We ran HSE06 on K2HfH6 [P-62m] and found that its computed band gap is 4.9 eV.
When Fe2YSr3O9 [P-3m1] is calculated with r2SCAN+U, the bulk modulus is 133 GPa.
We ran r2SCAN on Ru3SrBa4O12 [P63mc] and found that its other spins edge below the valence band top is 0.20 eV and its other spins edge above the conduction band bottom is 0.06 eV.
When Sn3Ni4MgY2 [P-4m2] is calculated with r2SCAN, the unscreened plasma energy of free electrons is 3.97 eV, the least unscreened plasma energy over polarisations is 3.32 eV, the lowest plasmon is 14.46 eV, the plasmonic quality −ε1/ε2 at 633 nm is 0.43, the sunlight absorbed by an opaque piece is 42 % and the daylight through a 10 nm film is 43 %.
When aluminum orthophosphate [P-1] is calculated with r2SCAN, the r2SCAN gap without the coupling is 6.49 eV. Experiment gives AlPO4 (phase not stated) an optical gap of 8.1 eV.
When KZnAsTe3 [P21/m] is calculated with r2SCAN+rVV10, the volume is 32 Å³/atom.
When Pt6TaMg [P4/mmm] is calculated with r2SCAN, the wavelength (dip in reflectance) is 600 nm and the reflectance (dip in reflectance) is 54 %.
When MoZrO5 [C2/c] is calculated with r2SCAN, the hole mass (along c) is 0.23 m_e.
We ran r2SCAN on Ga4CuRh3Y2 [P-4m2] and found that its formation energy is -0.7 eV/atom.
When vanadium(IV) oxyfluoride [P1] is calculated with r2SCAN+U, the effective density of valence states at 300 K is 4.9e+20 per cm³, the distance to the next valence band of its spin is 0.01 eV and the distance to the valence top of the other spin is 1.59 eV.
We ran r2SCAN shifted to the HSE06 gap on PtNi2Rb2S4 [Fmmm] and found that its computed onset above band gap is 0.14 eV, its onset of direct absorption at 10 per μm is 2.49 eV, its direct absorption at 589 nm is 0.00 per μm and its efficiency of an ideal solar cell 0.5 μm thick by direct absorption is 13.8 %.
We ran r2SCAN + spin-orbit coupling on Na2BrF8 [C2/m] and found that its magnetic anisotropy constant is 0.019 MJ/m³, its magnetic anisotropy energy is 0.0089 meV per magnetic atom and its spin magnetisation is 0.08 T.